Computed values

Formula; Symmetry; System; Functional; Remark; Result
In2SSe2; I4_1md; -; r²SCAN; -; theoretical band gap 1.86 eV
MnFe2ZnN; P4/mmm; +2% biaxial strain in the (110) plane; vdW-DF-C09; -; "density of states within about 0.2 eV of the Fermi level 1.012 states/eV per atom; spin polarisation near the Fermi level -38.78 %; largest spin moment on one atom 2.903 μB"
Ta8MnMo; P-1; -; HSE; -; bulk modulus 215 GPa
Ta5Cr; C2/m; +2% uniaxial strain along [001]; GGA-PBEsol; without LO-TO splitting; highest zone-center phonon frequency 223 cm-1